{"compound": "antipolar orthorhombic (Pbca) HfO2 with S on 6.25% of the anion sites", "system": "stress-free, Hf32O60S4 cell", "method": "GGA-PBEsol", "remark": "not checked against measurements", "energy relative to the polar Pca21 phase [meV per formula unit]": -31.4}
{"compound": "Sr-doped antipolar orthorhombic Pbca Hf0.75Zr0.25O2 with 3.12% Sr on the cation sites and 1.56% charge-compensating O vacancies on the O sites", "system": "zero stress, one Hf23Zr8SrO63 special quasirandom structure (SQS)", "method": "LDA", "remark": "not checked against measurements", "energy relative to the polar Pca21 phase [meV per formula unit]": -17.8}
{"compound": "Tm-doped antipolar orthorhombic Pbca ZrO2 with 12.5% Tm on the cation sites and 3.12% charge-compensating O vacancies on the O sites", "system": "zero stress, one Zr28Tm4O62 special quasirandom structure (SQS)", "method": "r²SCAN+rVV10", "remark": "not checked against measurements", "energy relative to the polar Pca21 phase [meV per formula unit]": -10.4}
{"compound": "Al/V co-doped tetragonal HfO2 (P42/nmc) with 9.38% Al and 9.38% V on the cation sites", "system": "zero stress, one Hf26Al3V3O64 special quasirandom structure (SQS)", "method": "GGA-PBEsol", "remark": "the same calculation in r2SCAN+rVV10 missed its lab check; the tetragonal cell is distorted, and is tetragonal only on average", "energy relative to the polar Pca21 phase [meV per formula unit]": -34.6}
{"compound": "ZrO2 in the antipolar Pbca structure, dual-substituted on the cation sublattice with 6.25% Mg and 12.5% Ta", "system": "zero stress, one Zr26Ta4Mg2O64 special quasirandom structure (SQS)", "method": "HSE06 on r²SCAN+rVV10 geometries", "remark": "not checked against measurements", "energy relative to the polar Pca21 phase [meV per formula unit]": -0.4}
{"compound": "tetragonal (P42/nmc) HfO2 with Eu on 12.5% of the cation sites and compensating vacancies on 3.12% of the O sites", "system": "stress-free, one quasi-random Hf28Eu4O62 cell", "method": "r²SCAN+rVV10", "remark": "this method missed its lab check; the tetragonal cell is distorted, and is tetragonal only on average", "energy relative to the polar Pca21 phase [meV per formula unit]": -17.9}
{"compound": "monoclinic P21/c Hf0.5Zr0.5O2 co-doped with Mg (3.12%) and W (3.12%) on the cation sublattice", "system": "zero stress, one Hf15Zr15MgWO64 special quasirandom structure (SQS)", "method": "r²SCAN+rVV10", "remark": "not checked against measurements", "energy relative to the polar Pca21 phase [meV per formula unit]": -36.6}
{"compound": "tetragonal P42/nmc Hf0.25Zr0.75O2 with Sr substituting 3.12% of the cation sites and charge-compensating vacancies on 1.56% of the O sites", "system": "zero stress, one Zr24Hf7SrO63 special quasirandom structure (SQS)", "method": "LDA", "remark": "the same calculation in r2SCAN+rVV10 missed its lab check", "energy relative to the polar Pca21 phase [meV per formula unit]": 8.7}
{"compound": "tetragonal P42/nmc Hf0.5Zr0.5O2 with Ho substituting 6.25% of the cation sites and charge-compensating vacancies on 1.56% of the O sites", "system": "zero stress, one Hf15Zr15Ho2O63 special quasirandom structure (SQS)", "method": "HSE06 on r²SCAN+rVV10 geometries", "remark": "the same calculation in r2SCAN+rVV10 missed its lab check", "energy relative to the polar Pca21 phase [meV per formula unit]": 22.7}
{"compound": "Hf0.5Zr0.5O2 in the antipolar Pbca structure, dual-substituted on the cation sublattice with 12.5% Y and 6.25% Mo", "system": "zero stress, one Hf13Zr13Y4Mo2O64 special quasirandom structure (SQS)", "method": "r²SCAN", "remark": "not checked against measurements", "energy relative to the polar Pca21 phase [meV per formula unit]": 1.6}
{"compound": "antipolar orthorhombic (Pbca) HfO2 with Sr on 3.12% of the cation sites, compensating vacancies on 1.56% of the O sites and uncompensated vacancies on 3.12% of the O sites", "system": "stress-free, one quasi-random Hf31SrO61 cell", "method": "GGA-PBEsol", "remark": "not checked against measurements", "energy relative to the polar Pca21 phase [meV per formula unit]": -12.2}
{"compound": "P21/c monoclinic phase of HfO2 with C dopants at 1.56% of anion sites and charge-neutralizing O vacancies at 1.56% of sites", "system": "Hf32CO62 supercell, zero stress", "method": "HSE06 on r²SCAN+rVV10 geometries", "remark": "not checked against measurements", "energy relative to the polar Pca21 phase [meV per formula unit]": -81.9}